First-principles data

| Compound | System | Method | Remark | Result |
|---|---|---|---|---|
| ferroelectric orthorhombic HfO<sub>2</sub> | missing Hf atom, net spin 0 μB at charge 0 and 1 μB at charge -1 | DD-r2SCAN | the same atoms are lower as another defect; a lower electronic state was found; one vibration describes it poorly; such values missed their lab check | Huang–Rhys factor on the q = 0 potential energy surface, starting from the q = -1 structure 31; effective phonon energy ħΩ in charge state 0, along the 0/-1 configuration coordinate 82 meV; Huang–Rhys factor on the q = -1 potential energy surface, starting from the q = 0 structure 130; effective phonon energy ħΩ in charge state -1, along the 0/-1 configuration coordinate 32 meV |
| low quartz (SiO<sub>2</sub>) | S dopant on an O site neighboring a missing O atom, net spin 1 μB at charge -1 and 0 μB at charge -2, in a metastable form at charge -1 | DFT-HSE06 | the same atoms are lower as another defect; it has rearranged away from the named sites; one vibration describes it poorly; such values missed their lab check | Huang–Rhys factor on the q = -1 potential energy surface, starting from the q = -2 structure 110; effective phonon energy ħΩ in charge state -1, along the -1/-2 configuration coordinate 24 meV; Huang–Rhys factor on the q = -2 potential energy surface, starting from the q = -1 structure 75; effective phonon energy ħΩ in charge state -2, along the -1/-2 configuration coordinate 26 meV; FWHM at 0 K of the luminescence from hole capture by a centre of charge -2 0.54 eV |